DFT results

* initially bare a-Al2O3 with 14.4 HCl adsorbed per nm², in-plane supercell area: 1.11 nm2: r2SCAN+rVV10 (remark: a rebuilt layer, which a real surface needn't reach; from a provisional projection; one patch of a glass that a learned potential made) pre-modification ⟨ICOHP(Al–O)⟩ over unbroken backbonds of outward-displaced surface Al coordinated by 3 added Cl -6.54 eV, ICOHP on the modified surface averaged over the intact backbonds to O neighbors of a raised surface Al bearing 3 added Cl -4.99 eV
* a rearranged form of amorphous InGaZnO4 with OH, after adsorbing 5.2 HCl per nm², 1.16 nm² cell: r2SCAN+rVV10 (remark: a rebuilt layer, which a real surface needn't reach; from a provisional projection; one patch of a glass that a learned potential made) average In-O back-bond ICOHP before surface modification (bonds that stay intact, surface In that receives 1 added Cl) -3.54 eV, ICOHP_avg,after of retained In–O back bonds for surface In coordinated by 1 added Cl -3.11 eV
* HBr-dosed m-HfO2(-111), initially clean, at an uptake of 5.3 HBr nm⁻², in-plane supercell area: 1.31 nm2: r2SCAN+rVV10 (remark: a rebuilt layer, which a real surface needn't reach; from a provisional projection) average Hf-O back-bond ICOHP before surface modification (bonds that stay intact, surface Hf that receives 1 added Br) -4.66 eV, ICOHP_avg,after of retained Hf–O back bonds for surface Hf coordinated by 1 added Br -4.45 eV
* SiO2(101) (α-cristobalite, 4.9 single silanols per nm² as prepared) after adsorption of HCl to a coverage of 4.9 per nm², in-plane supercell area: 1.63 nm2: r2SCAN+rVV10 (remark: from a provisional projection) average Si-O back-bond ICOHP before surface modification (bonds that stay intact, surface Si that receives 1 added Cl) -9.00 eV, ICOHP_avg,after of retained Si–O back bonds for surface Si coordinated by 1 added Cl -8.86 eV